Simulation summary

## Si0.5Ge0.5(100)-2×1 with 1 ML of H (one on every dimer atom), surface Si atom (bonded to Si and 2 Ge, and to O of the adsorbate; 0.1 Å below the adsorbate-free surface's top heavy atom) beside reacted acetic acid (turned into C2H5O2 (with H from the slab, on Si)), at a coverage of 0.82/nm²
r2SCAN+rVV10 results
remark: one random arrangement of the alloy; other products may be lower
interatomic distance between bonded Si atoms: 2.37 Å
d_min(Si–Ge): 2.39 Å
distance from Si to its farthest bonded Ge neighbor: 2.44 Å
Si–O bond length to the adsorbate: 1.66 Å